First-principles data

C14H12CuN6NiO2 (space group C2/c, #15) by r2SCAN+rVV10 -> magnetic moment 0.0 μB per atom